fcc Ni, O interstitial migration, path: the lowest for long-range travel; RPBE (remark: a rival form or path lies close; this method missed its lab check); lowest principal value of the migration dipole tensor, P_saddle − ⟨P_ground⟩ with the ground state averaged over its orientations (positive when it dilates the lattice) -6.4 eV; intermediate principal value of the saddle-point elastic dipole tensor relative to the orientation-averaged ground state (positive = expansive) 2.9 eV; ΔP_max, largest principal elastic dipole of the transition state after subtracting the orientation-averaged ground-state dipole (positive for dilatation of the crystal) 2.9 eV